Computed values

The reaction Sr-O + H2 → Sr-H + H-O of one molecule with one Sr-O bond in non-crystalline SrTiO3 (site picked for a low product: 2.47 Å bond, attacked Sr coordinated by 8 O, leaving O coordinated by 1 Ti and 2 Sr at 102°, 117° to the bond) was studied in r2SCAN+rVV10 (remark: this method missed its lab check on reaction energies; a learned potential made the glass; other bonds change too; the search is unsure in glasses with a metal; reducing the cations instead may be far more favourable; the attacked bond doesn't fully break), where its energy of reaction from the separated gas molecule and glass, negative when energetically favored equals 0.08 eV.

Within r2SCAN+rVV10//rev-vdW-DF2, the reaction H2* → 2 H* on O-precovered (12.1 nm⁻²), Si-terminated tetragonal WSi2(112) (surface cell area 1.24 nm²) (remark: not checked against measurements; the surface itself rearranges; the layer rearranges into a higher form than its reference, and a lower one may exist; may include a further rebuilding of the surface; the products may have a lower form, or attract) is found to have an energy change of the surface reaction, each species adsorbed on its own of -0.57 eV.